DFT results

With r2SCAN, we obtain for Ti₅ZnSb₃ [P6₃/mcm, #193] a R at λ = 450 nm of 39 %, a R at λ = 550 nm of 47 %, a R at λ = 633 nm of 50 % and a R at λ = 650 nm of 51 %.
With r2SCAN, we obtain for CoNiSn₆ [C2/m, #12] a R at λ = 450 nm of 60 %, a R at λ = 550 nm of 62 %, a R at λ = 633 nm of 65 % and a R at λ = 650 nm of 65 %.
With r2SCAN+rVV10, we obtain for Ca₄La₂Sb₃O₂ [I4/mmm, #139] a R at λ = 450 nm of 33 %, a R at λ = 550 nm of 34 %, a R at λ = 633 nm of 28 % and a R at λ = 650 nm of 28 %.
With r2SCAN, we obtain for ScTi₂Pd₉ [P4/mmm, #123] a R at λ = 450 nm of 60 %, a R at λ = 550 nm of 63 %, a R at λ = 633 nm of 66 % and a R at λ = 650 nm of 66 %.
With r2SCAN, we obtain for Ba₂Ag₄SnGe₃ [P4̄m2, #115] a R at λ = 450 nm of 37 %, a R at λ = 550 nm of 40 %, a R at λ = 633 nm of 55 % and a R at λ = 650 nm of 57 %.
With r2SCAN, we obtain for ZrPtGa₅ [P4/mmm, #123] a R at λ = 450 nm of 56 %, a R at λ = 550 nm of 56 %, a R at λ = 633 nm of 61 % and a R at λ = 650 nm of 61 %.
Calculations on HfTaN [P3m1, #156] with r2SCAN yield a R at λ = 450 nm of 47 %, a R at λ = 550 nm of 50 %, a R at λ = 633 nm of 52 % and a R at λ = 650 nm of 52 %.
With r2SCAN, we obtain for Sr₂Cu₄GeSb₃ [P4̄m2, #115] a R at λ = 450 nm of 41 %, a R at λ = 550 nm of 36 %, a R at λ = 633 nm of 37 % and a R at λ = 650 nm of 39 %.
With r2SCAN, we obtain for Tm3Ir [Pnma] a R at λ = 450 nm of 43 %, a R at λ = 550 nm of 49 %, a R at λ = 633 nm of 52 % and a R at λ = 650 nm of 52 %.
Calculations on Th2PtP2 [P63/mmc] with r2SCAN yield a R at λ = 450 nm of 32 %, a R at λ = 550 nm of 38 %, a R at λ = 633 nm of 47 % and a R at λ = 650 nm of 49 %.
With r2SCAN, we obtain for YPtZnGe₂ [I4̄m2, #119] a R at λ = 450 nm of 51 %, a R at λ = 550 nm of 49 %, a R at λ = 633 nm of 53 % and a R at λ = 650 nm of 53 %.
Calculations on Y₆Bi₅Te [C2/m, #12] with r2SCAN+rVV10 yield a R at λ = 450 nm of 40 %, a R at λ = 550 nm of 41 %, a R at λ = 633 nm of 40 % and a R at λ = 650 nm of 40 %.
With r2SCAN, we obtain for VW₂ [I4/mmm, #139] a R at λ = 450 nm of 54 %, a R at λ = 550 nm of 55 %, a R at λ = 633 nm of 58 % and a R at λ = 650 nm of 58 %.
With r2SCAN, we obtain for ScPt6Ga [P4/mmm] a R at λ = 450 nm of 61 %, a R at λ = 550 nm of 55 %, a R at λ = 633 nm of 57 % and a R at λ = 650 nm of 56 %.
With r2SCAN, we obtain for Nb₅Ru₆Sn [Immm, #71] a R at λ = 450 nm of 59 %, a R at λ = 550 nm of 59 %, a R at λ = 633 nm of 59 % and a R at λ = 650 nm of 59 %.
With r2SCAN, we obtain for Y₅Pd₂Al₄ [Pbam, #55] a R at λ = 450 nm of 52 %, a R at λ = 550 nm of 54 %, a R at λ = 633 nm of 54 % and a R at λ = 650 nm of 55 %.
With r2SCAN, we obtain for Ti₆C₄As [Cmcm, #63] a R at λ = 450 nm of 47 %, a R at λ = 550 nm of 47 %, a R at λ = 633 nm of 47 % and a R at λ = 650 nm of 48 %.
With r2SCAN, we obtain for YNiSiN [P4/nmm, #129] a R at λ = 450 nm of 30 %, a R at λ = 550 nm of 27 %, a R at λ = 633 nm of 23 % and a R at λ = 650 nm of 22 %.
With r2SCAN, we obtain for Ti₅TaC₃ [C2/m, #12] a R at λ = 450 nm of 45 %, a R at λ = 550 nm of 44 %, a R at λ = 633 nm of 44 % and a R at λ = 650 nm of 44 %.
Calculations on La₇Ni₁₆ [I4̄2m, #121] with r2SCAN yield a R at λ = 450 nm of 54 %, a R at λ = 550 nm of 54 %, a R at λ = 633 nm of 54 % and a R at λ = 650 nm of 54 %.
Calculations on BaAuGa₂Ge [P4mm, #99] with r2SCAN yield a R at λ = 450 nm of 50 %, a R at λ = 550 nm of 53 %, a R at λ = 633 nm of 59 % and a R at λ = 650 nm of 60 %.
Calculations on Ba₃Zn₂In₂ [C2/m, #12] with r2SCAN yield a R at λ = 450 nm of 47 %, a R at λ = 550 nm of 44 %, a R at λ = 633 nm of 53 % and a R at λ = 650 nm of 56 %.
With r2SCAN, we obtain for BaIr₃Ge₂ [P6/mmm, #191] a R at λ = 450 nm of 49 %, a R at λ = 550 nm of 64 %, a R at λ = 633 nm of 60 % and a R at λ = 650 nm of 60 %.
Calculations on Mg5PtZn4 [P4/mmm] with r2SCAN yield a R at λ = 450 nm of 82 %, a R at λ = 550 nm of 81 %, a R at λ = 633 nm of 87 % and a R at λ = 650 nm of 87 %.